Computed values

[r2SCAN] tetragonal CaTiO3 (I4/mcm), +1.5% uniaxial strain along [110], other dimensions held (remark: doubtful): mean electron mass = 0.83 electron masses
[r2SCAN] Rb3KIn4Sb4H4 (R3m): mean electron mass = 0.09 electron masses
[rVV10] MnC₁₈N₅H₁₆O₄ (P1̄), +3% uniaxial strain along [001] (remark: doubtful): mean electron mass = 3.08 electron masses
[LAK] AlAsSiS (P3m1), +0.5% biaxial strain in the (0001) plane: mean electron mass = 0.57 electron masses